Relaxed structures from a DFT study of interstitial C at the coincidence interface of Al-terminated θ-CuAl2(001) with N-terminated WC-type TaN(0001)

They can include metastable forms and reference structures, such as a clean host or a free molecule. Learned potentials proposed many of the starting structures, and made any amorphous part.

A periodic cell (Al70CCu35N60Ta45), relaxed in r2SCAN with the first 48 atoms held:
211
Lattice="6.0007 6.0007 0 -12.0015 6.0007 0 1.5852 -1.3009 23.6396" pbc="T T T"
Al -7.888 7.92 0.048
Al -6.101 5.564 0.121
Cu -2.649 1.955 0.207
Cu -4.348 3.861 0.344
Cu -5.014 10.534 0.313
Cu 1.982 3.506 0.373
Ta 2.414 3.296 19.545
Ta -8.792 6.501 19.523
Ta 0.441 1.294 19.583
Ta -2.379 2.1 19.61
Ta -5.167 2.895 19.628
Ta -8.007 3.704 19.608
Ta -0.363 4.107 19.622
Ta 4.445 5.267 19.611
Ta -6.003 5.741 19.588
Ta 1.62 6.073 19.624
Ta -3.972 7.672 19.572
Ta -6.811 8.509 19.629
Ta -4.737 10.483 19.587
Ta -3.17 4.881 19.679
Ta -1.151 6.881 19.659
N 3.539 2.09 20.931
N -4.884 4.519 20.934
N -5.588 7.357 20.91
N 1.65 0.088 20.95
N -1.157 0.886 21.026
N -3.944 1.644 20.988
N 0.851 2.896 20.973
N -1.916 3.66 20.967
N 5.71 4.121 21.015
N 2.834 4.846 21.013
N -7.643 5.353 20.952
N 0.045 5.705 20.963
N -2.757 6.54 20.968
N -3.585 9.213 20.992
N -0.752 8.518 21.182
Al 0.135 -0.305 21.998
Al -0.708 2.571 22.012
Al -6.489 4.3 21.966
Al 3.184 6.413 22.008
Al -2.411 8.03 22.04
Al -5.239 8.851 21.987
Al 2.431 3.262 22.124
Cu -4.394 6.072 22.137
Al -8.789 6.513 22.086
Al 0.871 7.958 22.419
Cu -2.256 4.601 22.759
Al 0.235 5.35 22.809
Cu -0.27 2.595 0.25
Cu 0.577 7.7 0.604
Cu 4.324 4.414 0.689
Cu -1.982 4.704 0.659
Cu -8.526 5.194 0.705
Cu -5.406 8.003 0.73
Al -10.382 6.835 1.024
Al 2.293 5.93 1.416
Al -3.288 8.964 1.643
Al -3.925 6.063 1.696
Al -1.087 0.725 1.808
Al -1.318 6.995 2.038
Al 0.14 4.325 2.089
Al -6.007 3.825 2.209
Al -3.095 2.765 2.319
Al -7.181 6.765 2.301
Al -8.906 8.789 2.408
Al -5.993 9.922 2.418
Cu 0.792 1.98 3.021
Cu -8.144 4.659 3.123
Cu -2.144 4.891 3.112
Cu 0.828 7.656 3.137
Cu 3.898 4.891 3.248
Cu -5.094 7.736 3.157
Al -9.262 6.756 4.244
Al -1.185 2.807 4.35
Al -4.274 3.876 4.412
Al 5.909 5.837 4.408
Al 2.879 6.832 4.404
Al -3.115 6.852 4.386
Al -4.177 9.829 4.393
Al 1.79 3.934 4.546
Al -6.129 5.708 4.487
Al -0.147 5.772 4.511
Al -7.303 8.703 4.533
Al -1.223 8.725 4.471
Cu -8.238 4.841 5.528
Cu -2.197 4.827 5.517
Cu -5.154 7.799 5.522
Cu 0.829 1.847 5.559
Cu 0.804 7.804 5.644
Cu 3.868 4.864 5.78
Al -3.175 2.87 6.588
Al -6.077 9.812 6.629
Al -1.211 1.016 6.671
Al -4.242 5.749 6.688
Al 1.697 5.715 6.749
Al -10.238 5.916 6.745
Al -0.198 3.765 6.807
Al -6.236 3.875 6.759
Al -1.274 6.8 6.805
Al -7.239 6.908 6.751
Al -3.12 8.804 6.789
Al 2.787 2.781 6.878
Cu -5.122 7.869 7.937
Cu -2.179 4.743 8.014
Cu -8.277 4.869 7.952
Al 0.885 7.821 8.22
Al 3.804 5.101 8.336
Cu -4.43 4.084 8.706
Al 0.486 1.594 8.825
Al -5.168 10.683 8.939
Al -2.33 2.241 8.981
Al -8.847 6.926 9.046
Al -6.179 5.835 9.063
Al -3.355 6.605 9.076
Cu -6.995 8.712 9.207
Cu -0.887 9.243 9.191
Cu 2.288 3.283 9.283
Cu -0.272 3.976 9.318
Cu 1.674 5.861 9.297
Cu -0.901 6.568 9.322
Cu -3.4 9.088 9.347
C 5.011 4.836 9.819
Al 4.038 3.721 11.227
Al -9.157 4.886 11.154
Al 3.148 6.574 11.224
Al -2.236 7.991 11.197
Al -5.122 8.889 11.226
Al 2.02 1.711 11.267
Al -0.825 2.55 11.274
Al -6.306 4.103 11.323
Al 1.251 4.461 11.259
Al -1.517 5.204 11.266
Al 5.991 5.715 11.282
Al -7.185 6.925 11.252
Al 0.5 7.228 11.258
Al -4.379 6.022 11.353
N -1.185 0.889 12.282
N 2.867 4.878 12.326
N -7.589 5.282 12.305
N -10.374 6.079 12.307
N -2.738 6.469 12.346
N -5.553 7.307 12.306
N -8.358 8.092 12.339
N -0.737 8.461 12.336
N 0.842 2.868 12.359
N -1.907 3.702 12.4
N -4.821 4.535 12.404
N 0.054 5.664 12.387
N 2.011 7.626 12.388
N -3.543 9.281 12.366
N -6.329 10.058 12.365
Ta 0.427 1.285 13.801
Ta -2.386 2.101 13.766
Ta -5.146 2.884 13.776
Ta 2.445 3.282 13.805
Ta -0.355 4.081 13.828
Ta -3.163 4.866 13.781
Ta 4.438 5.287 13.796
Ta -5.976 5.694 13.81
Ta 1.643 6.075 13.819
Ta -8.771 6.482 13.79
Ta -1.156 6.877 13.824
Ta -3.952 7.687 13.804
Ta -6.756 8.489 13.805
Ta -1.965 9.68 13.799
Ta -4.757 10.482 13.798
N 1.629 0.086 15.229
N -1.176 0.892 15.232
N -3.969 1.69 15.238
N 3.635 2.087 15.229
N 0.833 2.882 15.241
N -1.973 3.688 15.242
N 5.637 4.089 15.235
N -4.769 4.489 15.236
N 2.843 4.888 15.241
N -7.575 5.283 15.235
N -2.766 6.48 15.248
N -5.564 7.294 15.241
N -0.761 8.489 15.245
N -3.563 9.286 15.238
N 0.031 5.692 15.265
Ta 0.426 1.286 16.688
Ta -2.37 2.089 16.7
Ta -5.168 2.889 16.709
Ta 2.433 3.29 16.685
Ta -7.961 3.681 16.699
Ta -0.371 4.089 16.713
Ta -3.168 4.886 16.717
Ta 4.436 5.29 16.698
Ta -5.966 5.687 16.697
Ta 1.634 6.092 16.712
Ta -8.769 6.485 16.674
Ta -1.164 6.888 16.722
Ta -3.962 7.68 16.697
Ta -6.766 8.49 16.696
Ta -4.766 10.485 16.691
N 1.617 0.092 18.102
N -1.174 0.889 18.123
N -3.975 1.698 18.144
N 3.625 2.099 18.099
N 0.823 2.888 18.111
N 5.631 4.092 18.128
N 2.838 4.897 18.124
N -7.577 5.291 18.112
N 0.027 5.698 18.149
N -5.586 7.305 18.113
N -0.769 8.496 18.148
N -3.568 9.288 18.117
N -1.98 3.694 18.151
N -4.774 4.494 18.151
N -2.762 6.475 18.152

A periodic cell (Al70CCu35N60Ta45), relaxed in r2SCAN with the first 48 atoms held:
211
Lattice="6.0007 6.0007 0 -12.0015 6.0007 0 1.5852 -1.3009 23.6396" pbc="T T T"
Al -7.888 7.92 0.048
Al -6.101 5.564 0.121
Cu -2.649 1.955 0.207
Cu -4.348 3.861 0.344
Cu -5.014 10.534 0.313
Cu 1.982 3.506 0.373
Ta 2.414 3.296 19.545
Ta -8.792 6.501 19.523
Ta 0.441 1.294 19.583
Ta -2.379 2.1 19.61
Ta -5.167 2.895 19.628
Ta -8.007 3.704 19.608
Ta -0.363 4.107 19.622
Ta 4.445 5.267 19.611
Ta -6.003 5.741 19.588
Ta 1.62 6.073 19.624
Ta -3.972 7.672 19.572
Ta -6.811 8.509 19.629
Ta -4.737 10.483 19.587
Ta -3.17 4.881 19.679
Ta -1.151 6.881 19.659
N 3.539 2.09 20.931
N -4.884 4.519 20.934
N -5.588 7.357 20.91
N 1.65 0.088 20.95
N -1.157 0.886 21.026
N -3.944 1.644 20.988
N 0.851 2.896 20.973
N -1.916 3.66 20.967
N 5.71 4.121 21.015
N 2.834 4.846 21.013
N -7.643 5.353 20.952
N 0.045 5.705 20.963
N -2.757 6.54 20.968
N -3.585 9.213 20.992
N -0.752 8.518 21.182
Al 0.135 -0.305 21.998
Al -0.708 2.571 22.012
Al -6.489 4.3 21.966
Al 3.184 6.413 22.008
Al -2.411 8.03 22.04
Al -5.239 8.851 21.987
Al 2.431 3.262 22.124
Cu -4.394 6.072 22.137
Al -8.789 6.513 22.086
Al 0.871 7.958 22.419
Cu -2.256 4.601 22.759
Al 0.235 5.35 22.809
Cu -0.273 2.604 0.221
Cu 0.58 7.704 0.573
Cu 4.35 4.415 0.69
Cu -1.965 4.715 0.666
Cu -8.512 5.2 0.706
Cu -5.356 7.989 0.729
Al -10.369 6.839 1.027
Al 2.312 5.939 1.46
Al -3.911 6.039 1.729
Al -3.258 8.978 1.675
Al -1.053 0.747 1.809
Al -1.278 7.008 2.03
Al 0.165 4.281 2.091
Al -5.961 3.854 2.215
Al -3.003 2.83 2.303
Al -7.117 6.776 2.304
Al -8.849 8.781 2.4
Al -5.947 9.9 2.416
Cu 0.864 1.964 3.054
Cu -8.088 4.681 3.123
Cu -2.065 4.92 3.138
Cu 0.895 7.694 3.071
Cu 3.973 4.885 3.206
Cu -5.039 7.74 3.19
Al -9.161 6.78 4.289
Al 2.996 6.867 4.274
Al -1.09 2.82 4.376
Al -4.189 3.909 4.401
Al -0.059 5.797 4.448
Al 5.985 5.85 4.403
Al -3.046 6.876 4.411
Al -1.141 8.734 4.449
Al -4.117 9.845 4.401
Al 1.867 3.905 4.489
Al -6.06 5.722 4.495
Al -7.226 8.723 4.556
Cu -8.145 4.828 5.53
Cu -2.072 4.856 5.535
Cu 0.935 1.855 5.614
Cu -5.104 7.825 5.576
Cu 0.902 7.827 5.586
Cu 3.95 4.876 5.72
Al -3.048 2.822 6.498
Al 1.811 5.733 6.461
Al -1.106 0.952 6.663
Al -4.175 5.75 6.668
Al -10.156 5.839 6.71
Al -3.083 8.794 6.737
Al -6.141 3.809 6.75
Al -1.091 6.83 6.836
Al -7.156 6.881 6.784
Al -6.119 9.819 6.764
Al 2.896 2.86 6.913
Al -0.023 3.78 6.907
Cu -8.167 4.788 7.959
Cu -2.063 4.755 7.97
Cu -5.063 7.864 8.034
Al 1.211 7.638 8.402
Cu -4.307 4.019 8.533
Al 4.008 5.195 8.69
Al -2.168 2.273 8.833
Cu 1.373 5.29 8.829
Al 0.509 1.339 8.9
Al -8.781 6.831 9.045
Al -4.879 10.538 8.953
Al -6.069 5.708 9.084
Al -3.349 6.455 9.123
Cu -7.035 8.83 9.137
Cu -6.581 3.141 9.196
Cu -3.079 8.915 9.25
Cu 2.353 3.113 9.324
Cu -0.892 6.6 9.334
Cu -0.357 3.759 9.404
C 2.816 6.671 9.479
Al -5.17 8.891 11.146
Al 4.002 3.639 11.223
Al 1.203 4.382 11.239
Al -9.168 4.853 11.162
Al 6.033 5.692 11.181
Al -7.17 6.885 11.226
Al 2.031 1.663 11.285
Al -6.32 4.108 11.336
Al -1.547 5.194 11.25
Al 0.413 7.323 11.291
Al -2.29 7.986 11.253
Al -0.805 2.546 11.371
Al -4.399 6.005 11.373
Al 3.145 6.552 11.373
N -1.189 0.881 12.269
N 2.818 4.868 12.271
N -7.603 5.27 12.314
N -10.382 6.07 12.319
N -5.57 7.311 12.294
N -8.367 8.066 12.343
N -3.58 9.275 12.332
N -6.382 10.094 12.293
N 0.841 2.849 12.382
N -1.93 3.705 12.42
N -4.838 4.527 12.428
N 0.051 5.663 12.353
N -2.76 6.465 12.371
N 1.969 7.629 12.385
N -0.779 8.474 12.368
Ta 0.412 1.275 13.806
Ta -2.408 2.106 13.782
Ta -5.168 2.886 13.793
Ta 2.429 3.279 13.806
Ta -0.37 4.082 13.836
Ta -3.18 4.867 13.796
Ta 4.418 5.288 13.785
Ta -5.993 5.694 13.817
Ta 1.614 6.073 13.822
Ta -8.783 6.476 13.793
Ta -1.176 6.875 13.834
Ta -3.977 7.69 13.803
Ta -6.773 8.491 13.787
Ta -1.988 9.68 13.804
Ta -4.783 10.483 13.782
N 1.614 0.083 15.223
N -1.191 0.888 15.229
N -3.985 1.688 15.241
N 3.624 2.087 15.222
N 0.821 2.878 15.241
N -1.986 3.688 15.248
N 5.619 4.092 15.221
N -4.784 4.49 15.243
N 2.827 4.889 15.234
N -7.59 5.282 15.236
N -5.58 7.298 15.236
N -3.583 9.288 15.232
N 0.018 5.691 15.267
N -2.782 6.482 15.252
N -0.779 8.488 15.251
Ta 0.417 1.284 16.689
Ta -2.379 2.087 16.706
Ta -5.178 2.888 16.715
Ta 2.424 3.289 16.685
Ta -7.973 3.681 16.701
Ta -0.379 4.087 16.718
Ta -3.178 4.886 16.723
Ta 4.426 5.289 16.695
Ta -5.976 5.688 16.7
Ta 1.625 6.09 16.714
Ta -8.779 6.485 16.674
Ta -1.175 6.887 16.727
Ta -3.974 7.682 16.697
Ta -6.776 8.491 16.692
Ta -4.778 10.484 16.687
N 1.612 0.091 18.1
N -1.179 0.888 18.122
N -3.98 1.697 18.145
N 3.621 2.099 18.096
N 0.819 2.887 18.111
N 5.625 4.093 18.125
N 2.833 4.896 18.122
N -7.583 5.292 18.111
N 0.023 5.698 18.149
N -5.593 7.307 18.112
N -0.775 8.497 18.149
N -3.575 9.289 18.116
N -1.985 3.694 18.151
N -4.781 4.495 18.151
N -2.768 6.475 18.152

A periodic cell (Al70CCu35N60Ta45), relaxed in r2SCAN with the first 48 atoms held:
211
Lattice="6.0007 6.0007 0 -12.0015 6.0007 0 1.5852 -1.3009 23.6396" pbc="T T T"
Al -7.888 7.92 0.048
Al -6.101 5.564 0.121
Cu -2.649 1.955 0.207
Cu -4.348 3.861 0.344
Cu -5.014 10.534 0.313
Cu 1.982 3.506 0.373
Ta 2.414 3.296 19.545
Ta -8.792 6.501 19.523
Ta 0.441 1.294 19.583
Ta -2.379 2.1 19.61
Ta -5.167 2.895 19.628
Ta -8.007 3.704 19.608
Ta -0.363 4.107 19.622
Ta 4.445 5.267 19.611
Ta -6.003 5.741 19.588
Ta 1.62 6.073 19.624
Ta -3.972 7.672 19.572
Ta -6.811 8.509 19.629
Ta -4.737 10.483 19.587
Ta -3.17 4.881 19.679
Ta -1.151 6.881 19.659
N 3.539 2.09 20.931
N -4.884 4.519 20.934
N -5.588 7.357 20.91
N 1.65 0.088 20.95
N -1.157 0.886 21.026
N -3.944 1.644 20.988
N 0.851 2.896 20.973
N -1.916 3.66 20.967
N 5.71 4.121 21.015
N 2.834 4.846 21.013
N -7.643 5.353 20.952
N 0.045 5.705 20.963
N -2.757 6.54 20.968
N -3.585 9.213 20.992
N -0.752 8.518 21.182
Al 0.135 -0.305 21.998
Al -0.708 2.571 22.012
Al -6.489 4.3 21.966
Al 3.184 6.413 22.008
Al -2.411 8.03 22.04
Al -5.239 8.851 21.987
Al 2.431 3.262 22.124
Cu -4.394 6.072 22.137
Al -8.789 6.513 22.086
Al 0.871 7.958 22.419
Cu -2.256 4.601 22.759
Al 0.235 5.35 22.809
Cu -0.275 2.633 0.249
Cu 0.569 7.71 0.602
Cu 4.336 4.415 0.68
Cu -1.992 4.72 0.674
Cu -8.526 5.179 0.696
Cu -5.404 8.007 0.738
Al -10.365 6.84 1.028
Al 2.289 5.946 1.365
Al -3.948 6.073 1.727
Al -3.297 8.961 1.665
Al -1.075 0.75 1.772
Al -1.326 7.006 2.041
Al 0.131 4.357 2.115
Al -5.991 3.849 2.227
Al -3.089 2.793 2.319
Al -7.178 6.766 2.29
Al -8.889 8.793 2.402
Al -5.98 9.951 2.417
Cu 0.8 2.008 3.022
Cu -8.151 4.665 3.109
Cu -2.149 4.928 3.143
Cu 0.814 7.675 3.146
Cu 3.893 4.937 3.164
Cu -5.118 7.761 3.209
Al -9.23 6.803 4.253
Al -1.188 2.843 4.368
Al -4.265 3.891 4.429
Al 5.906 5.881 4.404
Al -3.143 6.892 4.431
Al 2.871 6.877 4.381
Al -4.19 9.853 4.406
Al 1.778 3.969 4.529
Al -6.117 5.734 4.476
Al -1.218 8.741 4.472
Al -7.283 8.756 4.523
Al -0.133 5.801 4.565
Cu -8.233 4.845 5.504
Cu -2.197 4.871 5.545
Cu 0.815 1.887 5.574
Cu 3.849 4.913 5.624
Cu -5.197 7.857 5.629
Cu 0.808 7.825 5.676
Al -3.145 2.888 6.591
Al -7.31 6.909 6.626
Al -6.115 10.006 6.617
Al -1.24 0.99 6.709
Al -4.262 5.802 6.715
Al -10.18 5.989 6.708
Al 2.793 2.889 6.841
Al -0.152 3.802 6.833
Al -6.238 3.914 6.753
Al 1.887 5.749 6.843
Al -1.305 6.901 6.822
Al -3.21 8.906 6.818
Cu -2.138 4.818 8.006
Cu -8.26 4.976 7.972
Cu -5.233 8.014 8.112
Al 0.914 7.858 8.234
Cu -7.329 9.201 8.644
Cu -4.391 4.145 8.702
Al 0.498 1.534 8.887
Al 4.093 5.496 8.916
Al -4.977 10.737 8.88
Al -2.311 2.381 9.011
Al -6.137 5.843 9.047
Al -3.353 6.646 9.102
Al -8.647 7.109 9.067
Cu -6.813 3.328 9.182
Cu 2.263 3.397 9.264
Cu -0.263 3.972 9.332
Cu 1.653 5.896 9.33
Cu -0.909 6.634 9.338
Cu -3.247 9.113 9.319
C -6.543 7.769 9.768
Al -5.176 8.767 11.082
Al 3.97 3.705 11.171
Al -9.181 4.864 11.156
Al 5.97 5.73 11.18
Al -2.254 7.991 11.223
Al 2.006 1.687 11.252
Al -0.818 2.55 11.298
Al -6.282 4.071 11.345
Al 1.235 4.47 11.28
Al -1.504 5.201 11.267
Al 3.159 6.56 11.261
Al 0.507 7.222 11.272
Al -4.342 5.991 11.386
Al -7.174 6.883 11.375
N -6.368 10.049 12.199
N -1.178 0.891 12.306
N 2.848 4.87 12.349
N -7.587 5.259 12.292
N -10.379 6.064 12.291
N -8.366 8.087 12.322
N -0.736 8.452 12.342
N -3.563 9.258 12.327
N 0.844 2.862 12.359
N -1.905 3.702 12.416
N -4.809 4.514 12.431
N 0.052 5.661 12.401
N -2.728 6.455 12.364
N -5.531 7.26 12.363
N 2.015 7.622 12.4
Ta 0.425 1.272 13.796
Ta -2.383 2.095 13.777
Ta -5.144 2.873 13.791
Ta 2.444 3.272 13.805
Ta -0.353 4.074 13.839
Ta -3.156 4.855 13.799
Ta 4.434 5.28 13.781
Ta -5.97 5.678 13.829
Ta 1.642 6.068 13.831
Ta -8.78 6.471 13.786
Ta -1.155 6.87 13.833
Ta -3.956 7.679 13.806
Ta -6.759 8.485 13.779
Ta -1.971 9.671 13.793
Ta -4.771 10.469 13.752
N 1.624 0.072 15.212
N -1.175 0.883 15.229
N -3.968 1.684 15.247
N 3.637 2.08 15.22
N 0.834 2.872 15.242
N 5.635 4.081 15.213
N -4.769 4.482 15.247
N 2.844 4.88 15.24
N -7.58 5.276 15.234
N -5.566 7.29 15.238
N -0.765 8.485 15.249
N -3.57 9.284 15.225
N -1.971 3.682 15.252
N 0.031 5.687 15.273
N -2.766 6.477 15.256
Ta 0.427 1.28 16.685
Ta -2.369 2.083 16.705
Ta -5.169 2.885 16.715
Ta 2.434 3.284 16.684
Ta -7.965 3.678 16.698
Ta -0.37 4.084 16.718
Ta -3.168 4.882 16.724
Ta 4.437 5.284 16.692
Ta -5.968 5.683 16.701
Ta 1.635 6.087 16.716
Ta -8.771 6.48 16.67
Ta -1.165 6.884 16.727
Ta -3.965 7.678 16.697
Ta -6.767 8.486 16.688
Ta -4.769 10.479 16.679
N 1.617 0.088 18.097
N -1.173 0.885 18.122
N -3.975 1.695 18.146
N 3.626 2.096 18.096
N 0.824 2.884 18.111
N 5.631 4.09 18.124
N 2.84 4.893 18.123
N -7.58 5.289 18.111
N -5.588 7.304 18.112
N -0.77 8.495 18.149
N -3.57 9.287 18.115
N -1.979 3.692 18.153
N -4.776 4.493 18.153
N 0.028 5.696 18.151
N -2.763 6.474 18.154

A periodic cell (Al70CCu35N60Ta45), relaxed in r2SCAN with the first 48 atoms held:
211
Lattice="6.0007 6.0007 0 -12.0015 6.0007 0 1.5852 -1.3009 23.6396" pbc="T T T"
Al -7.888 7.92 0.048
Al -6.101 5.564 0.121
Cu -2.649 1.955 0.207
Cu -4.348 3.861 0.344
Cu -5.014 10.534 0.313
Cu 1.982 3.506 0.373
Ta 2.414 3.296 19.545
Ta -8.792 6.501 19.523
Ta 0.441 1.294 19.583
Ta -2.379 2.1 19.61
Ta -5.167 2.895 19.628
Ta -8.007 3.704 19.608
Ta -0.363 4.107 19.622
Ta 4.445 5.267 19.611
Ta -6.003 5.741 19.588
Ta 1.62 6.073 19.624
Ta -3.972 7.672 19.572
Ta -6.811 8.509 19.629
Ta -4.737 10.483 19.587
Ta -3.17 4.881 19.679
Ta -1.151 6.881 19.659
N 3.539 2.09 20.931
N -4.884 4.519 20.934
N -5.588 7.357 20.91
N 1.65 0.088 20.95
N -1.157 0.886 21.026
N -3.944 1.644 20.988
N 0.851 2.896 20.973
N -1.916 3.66 20.967
N 5.71 4.121 21.015
N 2.834 4.846 21.013
N -7.643 5.353 20.952
N 0.045 5.705 20.963
N -2.757 6.54 20.968
N -3.585 9.213 20.992
N -0.752 8.518 21.182
Al 0.135 -0.305 21.998
Al -0.708 2.571 22.012
Al -6.489 4.3 21.966
Al 3.184 6.413 22.008
Al -2.411 8.03 22.04
Al -5.239 8.851 21.987
Al 2.431 3.262 22.124
Cu -4.394 6.072 22.137
Al -8.789 6.513 22.086
Al 0.871 7.958 22.419
Cu -2.256 4.601 22.759
Al 0.235 5.35 22.809
Cu -0.265 2.592 0.234
Cu 0.574 7.707 0.599
Cu 4.326 4.411 0.698
Cu -1.968 4.688 0.664
Cu -8.53 5.196 0.698
Cu -5.407 7.996 0.737
Al -10.388 6.837 1.042
Al 2.27 5.92 1.38
Al -3.283 8.953 1.631
Al -3.918 6.064 1.697
Al -1.098 0.742 1.815
Al -1.308 6.959 2.023
Al 0.147 4.251 2.147
Al -5.98 3.818 2.216
Al -3.109 2.763 2.318
Al -7.185 6.757 2.3
Al -8.928 8.763 2.423
Al -5.988 9.919 2.422
Cu 0.788 1.925 3.091
Cu -8.13 4.637 3.101
Cu -2.147 4.877 3.115
Cu 0.818 7.635 3.134
Cu 3.885 4.884 3.192
Cu -5.104 7.736 3.179
Al -9.263 6.754 4.245
Al -1.202 2.766 4.375
Al -4.285 3.845 4.421
Al 5.886 5.823 4.414
Al 2.849 6.797 4.391
Al -3.127 6.851 4.389
Al -4.162 9.818 4.382
Al -6.107 5.709 4.489
Al -0.136 5.763 4.512
Al -1.21 8.702 4.462
Al 1.735 3.854 4.585
Al -7.286 8.687 4.553
Cu -8.194 4.812 5.495
Cu -2.216 4.823 5.508
Cu 3.833 4.791 5.646
Cu -5.168 7.83 5.562
Cu 0.762 1.796 5.74
Cu 0.81 7.772 5.653
Al -3.179 2.866 6.592
Al -10.209 5.739 6.563
Al -1.373 0.867 6.676
Al -0.206 3.933 6.72
Al -4.255 5.75 6.695
Al -6.234 3.86 6.763
Al -1.276 6.819 6.796
Al -7.233 6.865 6.772
Al -3.154 8.791 6.788
Al -6.235 9.831 6.825
Al 2.861 2.796 6.896
Al 1.88 5.684 6.852
Cu -8.315 4.843 7.944
Cu -2.181 4.769 7.99
Cu -5.152 7.833 7.98
Al 0.894 7.79 8.211
Al 0.519 1.901 8.323
Cu -4.401 4.061 8.691
Al 4.124 5.166 8.816
Al -4.978 10.815 8.942
Al -2.347 2.207 8.986
Al -6.194 5.768 9.07
Al -3.373 6.59 9.093
Al -8.988 6.867 9.052
Cu -7.069 8.695 9.158
Cu -0.847 9.218 9.193
Cu 2.394 3.392 9.277
Cu -0.252 4.034 9.293
Cu 1.763 5.901 9.332
Cu -0.912 6.57 9.32
Cu -3.361 9.075 9.349
C 0.973 0.692 9.784
Al 4.006 3.677 11.227
Al -9.14 4.837 11.225
Al -7.203 6.911 11.226
Al -2.233 7.987 11.206
Al -5.17 8.896 11.153
Al 1.991 1.674 11.277
Al -0.864 2.588 11.262
Al -6.302 4.097 11.331
Al 1.248 4.46 11.254
Al -1.523 5.228 11.272
Al 6.011 5.733 11.255
Al 3.172 6.542 11.256
Al 0.519 7.228 11.25
Al -4.394 6.027 11.359
N -1.165 0.902 12.268
N 0.832 2.855 12.329
N 2.856 4.868 12.349
N -7.579 5.274 12.327
N -2.743 6.472 12.349
N -5.566 7.315 12.29
N -8.372 8.076 12.34
N -0.735 8.459 12.344
N -6.361 10.096 12.293
N -1.915 3.716 12.401
N -4.821 4.535 12.409
N 0.055 5.666 12.386
N -10.342 6.047 12.361
N 2.02 7.624 12.391
N -3.555 9.266 12.365
Ta 0.43 1.28 13.797
Ta -2.384 2.103 13.766
Ta -5.144 2.882 13.779
Ta 2.44 3.277 13.805
Ta -0.357 4.081 13.825
Ta -3.165 4.869 13.784
Ta 4.436 5.289 13.793
Ta -5.977 5.695 13.812
Ta 1.642 6.073 13.823
Ta -8.767 6.475 13.803
Ta -1.155 6.877 13.826
Ta -3.959 7.689 13.799
Ta -6.762 8.491 13.788
Ta -1.964 9.673 13.807
Ta -4.762 10.477 13.795
N 1.628 0.081 15.228
N -1.175 0.892 15.23
N -3.968 1.69 15.239
N 3.636 2.089 15.227
N 0.831 2.879 15.239
N -1.973 3.689 15.242
N 5.632 4.089 15.229
N -4.769 4.489 15.238
N 2.841 4.886 15.239
N -7.573 5.28 15.24
N -2.768 6.481 15.249
N -5.568 7.297 15.236
N -0.76 8.487 15.248
N -3.567 9.284 15.238
N 0.03 5.691 15.265
Ta 0.426 1.285 16.687
Ta -2.37 2.088 16.7
Ta -5.167 2.888 16.71
Ta 2.432 3.289 16.684
Ta -7.962 3.68 16.701
Ta -0.372 4.088 16.712
Ta -3.169 4.886 16.717
Ta 4.435 5.29 16.696
Ta -5.966 5.687 16.698
Ta 1.634 6.091 16.713
Ta -8.769 6.484 16.676
Ta -1.165 6.887 16.723
Ta -3.964 7.68 16.696
Ta -6.767 8.49 16.692
Ta -4.768 10.483 16.69
N 1.616 0.091 18.101
N -1.175 0.889 18.122
N -3.975 1.697 18.144
N 3.625 2.099 18.098
N 0.822 2.888 18.111
N 5.63 4.092 18.128
N 2.838 4.896 18.123
N -7.577 5.291 18.113
N 0.027 5.697 18.149
N -5.587 7.306 18.113
N -0.769 8.496 18.149
N -3.569 9.288 18.117
N -1.98 3.694 18.15
N -4.774 4.494 18.151
N -2.763 6.475 18.152
